First-principles data

When HfVGe in #129 is calculated with r²SCAN, the sizes of spin moments (with spin-orbit coupling, V) is 0.80 μB.

We ran r2SCAN+rVV10 on CsLiPuSe<sub>3</sub> in #63 and found that its sizes of spin moments (with spin-orbit coupling, Pu) is 3.98 μB.

When Ac<sub>2</sub>BiIrO<sub>8</sub> in #2 is calculated with r²SCAN, the sizes of spin moments (with spin-orbit coupling, Ir) is 0.76 μB.

We ran r2SCAN+U on Mg2Ta2VO8 in C2/c and found that its sizes of spin moments (with spin-orbit coupling, V) is 2.20 μB.